## zinc-blende gallium(III) arsenide [F$\bar{4}$3m], point defect $\mathrm{P_{i}}$, [defect] = 1×10²⁰ cm⁻³, q = +1, ignoring scattering from mobile carriers
HSE06 (partly with r²SCAN force constants) + T-matrix and Boltzmann transport results
remark: the same calculation in r2SCAN missed its lab check on dopants that give free carriers; the defect's scattering is probably a little low; from a small supercell, whose images affect the defect strongly
⟨τ$_{ph}$-def⁻¹⟩ at 0.5 THz (IFC perturbation only): 0.39 ns⁻¹
⟨τ$_{ph}$-def⁻¹⟩ at 1 THz (IFC perturbation only): 16 ns⁻¹
⟨τ$_{ph}$-def⁻¹⟩ at 1.5 THz (IFC perturbation only): 99 ns⁻¹
⟨τ$_{ph}$-def⁻¹⟩ at 2 THz (IFC perturbation only): 74 ns⁻¹
⟨τ$_{ph}$-def⁻¹⟩ at 3 THz (IFC perturbation only): 67 ns⁻¹
⟨τ$_{ph}$-def⁻¹⟩ at 4 THz (IFC perturbation only): 21 ns⁻¹

## wurtzite aluminum nitride [P6$_3$mc], point defect $\mathrm{Sb_{Al}}$, with 1 × 10²⁰ cm⁻³ of charge-neutral defects
r²SCAN + T-matrix and Boltzmann transport results
remark: this method missed its lab check
⟨τ$_{ph}$-def⁻¹⟩ at 2 THz (IFC perturbation only): 2.8 ns⁻¹
⟨τ$_{ph}$-def⁻¹⟩ at 3 THz (IFC perturbation only): 29 ns⁻¹
⟨τ$_{ph}$-def⁻¹⟩ at 4 THz (IFC perturbation only): 270 ns⁻¹
⟨τ$_{ph}$-def⁻¹⟩ at 6 THz (IFC perturbation only): 110 ns⁻¹
⟨τ$_{ph}$-def⁻¹⟩ at 8 THz (IFC perturbation only): 100 ns⁻¹
⟨τ$_{ph}$-def⁻¹⟩ at 12 THz (IFC perturbation only): 86 ns⁻¹